| Compound | Case | Method | Remark | E_act vs. separately adsorbed reactants [eV] |
|---|---|---|---|---|
| elementary step MoO2Br2* + Si* ⟶ MoO2Br* + SiBr* on Si-precovered Mo(110) at 10.7 Si per nm² | 1.12 nm² cell | optB88-vdW//rev-vdW-DF2 | the same calculation in rev-vdW-DF2 missed its lab check on clean surfaces' barriers; an adsorbed state may be short-lived; the surface itself rearranges; only an estimate, as no saddle converged | 0.36 |
| step in which adsorbed CH2CHCHCH2O and adsorbed O react to give adsorbed CH2CHCHCHO and adsorbed OH on Rh(211) | - | optB88-vdW//rev-vdW-DF2 | the same calculation in rev-vdW-DF2 missed its lab check | 1.31 |
| step in which adsorbed CH3C(CH2)(CH3)NH2 and adsorbed O react to give adsorbed CH3C(CH)(CH3)NH2 and adsorbed OH on Ru(0001) | - | rev-vdW-DF2 | this method missed its lab check | 1.36 |
| the reaction HBr* + O* → OH* + Br* on Si-terminated hexagonal MoSi2(10-11) | - | optB88-vdW//rev-vdW-DF2 | the same calculation in rev-vdW-DF2 missed its lab check | 0.19 |
| reaction Ir(CH2CHCHCH2)(Cp)* + O* → Ir(CH2CHCHCH2)* + cyclo[CH(O)CHCHCHCH]* on Ir(211) | - | rev-vdW-DF2 | this method missed its lab check; the barrier may be far too high, as the path may not begin at the reactant's lowest pose; DFT didn't follow the whole path | 3.68 |
| reaction Ti(CH3)Cl3* + Al* → Ti(CH3)Cl2* + AlCl* on Al-terminated γ-TiAl(110) | - | RPBE//rev-vdW-DF2 | - | 0.29 |